HSE06 predicts that the rhombohedral Rh4TiMg3 (10-10) surface [R-3m] (5.0 Å thin film) has a near-Fermi-level density of states (DOS, window half-width ≈ 0.2 eV) of 0.376 states/eV per atom.

HSE06 gives the (010) surface of MnFe3Co [Cmmm] (9.9 Å film) a near-Fermi-level density of states (DOS, window half-width ≈ 0.2 eV) of 0.309 states/eV per atom, a spin polarization around the Fermi energy of -47.81 % and a maximum atom-resolved spin moment of 3.543 μB.

LDA gives the orthorhombic PtIr5Sc6 (010) surface [Cmmm] (13.3 Å thin film) a near-Fermi-level density of states (DOS, window half-width ≈ 0.2 eV) of 0.640 states/eV per atom.

PBEsol gives a film, in (100) orientation, of Ca4Sr8Ba (≈7-Å-thick layer, indices in the ordered crystal's lattice basis) a near-Fermi-level density of states (DOS, window half-width ≈ 0.2 eV) of 1.364 states/eV per atom.

HSE06 gives the hexagonal Ti2Ge (10-10) surface [P-62m] (6.0 Å thin film) a near-Fermi-level density of states (DOS, window half-width ≈ 0.2 eV) of 0.930 states/eV per atom.

optPBE-vdW predicts that a two-dimensional (2D) nanosheet of monoclinic SnTaSSe3 [Pm] (number of layers: 2) has a near-Fermi-level density of states (DOS, window half-width ≈ 0.2 eV) of 0.388 states/eV per atom.

HSE06 gives the (010) surface of MnPt6Zn5 [Cmmm] (18.1 Å film) (remark: not the ground state) a near-Fermi-level density of states (DOS, window half-width ≈ 0.2 eV) of 0.209 states/eV per atom, a spin polarization around the Fermi energy of -8.46 % and a maximum atom-resolved spin moment of 4.314 μB.

PBEsol gives the tetragonal V3Ti (100) surface [P4/nmm] (7.5 Å thin film) a near-Fermi-level density of states (DOS, window half-width ≈ 0.2 eV) of 1.308 states/eV per atom.